First-principles data

* ZrFeCo4 (space group F-43m): PBEsol transverse speed of sound in a polycrystal 3.139 km/s, elastic Debye temperature 453.9 K
* RbTlPdF₃Br (space group Pm, no. 6): PBEsol transverse speed of sound in a polycrystal 1.234 km/s, elastic Debye temperature 146.2 K
* CsAlC₂S₅O (space group P1, no. 1): PBEsol transverse speed of sound in a polycrystal 2.204 km/s, elastic Debye temperature 264.0 K
* Mg2CdHgSe4 (space group I-4): MACE-MPA-0 (machine-learned potential) transverse speed of sound in a polycrystal 1.772 km/s, elastic Debye temperature 193.0 K
* Cd₂HfSnO₆ (space group R3, no. 146): MACE-MPA-0 (machine-learned potential) transverse speed of sound in a polycrystal 3.039 km/s, elastic Debye temperature 430.9 K
* B₂NP (space group P3m1, no. 156): HSEsol transverse speed of sound in a polycrystal 8.110 km/s, elastic Debye temperature 1297 K
* Li₃H₃I₂ClBr₃ (space group Cm, no. 8): PBEsol transverse speed of sound in a polycrystal 1.246 km/s, elastic Debye temperature 143.0 K
* Li₂ScTlS₂Se₂ (space group P1, no. 1): PET-OMat-S (machine-learned potential) transverse speed of sound in a polycrystal 1.604 km/s, elastic Debye temperature 182.2 K
* La2PdGa (space group Amm2): r2SCAN transverse speed of sound in a polycrystal 1.226 km/s, elastic Debye temperature 138.4 K
* InGaS2 (space group C2/c): r2SCAN transverse speed of sound in a polycrystal 1.571 km/s, elastic Debye temperature 178.9 K
* Cd₆S₄TeSe (space group Cm, no. 8): Stillinger-Weber (force field) transverse speed of sound in a polycrystal 2.581 km/s, elastic Debye temperature 285.4 K
* V₂FeNi₉ (space group Immm, no. 71): MACE-MPA-0 (machine-learned potential) transverse speed of sound in a polycrystal 3.441 km/s, elastic Debye temperature 509.5 K
* CsLuScF7 (space group Amm2): PBEsol transverse speed of sound in a polycrystal 2.686 km/s, elastic Debye temperature 356.1 K
* MgCdZn₂S₄ (space group I4̄, no. 82): PET-OMat-S (machine-learned potential) transverse speed of sound in a polycrystal 2.611 km/s, elastic Debye temperature 309.2 K
* Mo₃WN₈ (space group P6̄m2, no. 187): HSE06 transverse speed of sound in a polycrystal 5.285 km/s, elastic Debye temperature 830.0 K
* YScAg₃ (space group Cmcm, no. 63): HSE06 transverse speed of sound in a polycrystal 1.838 km/s, elastic Debye temperature 222.8 K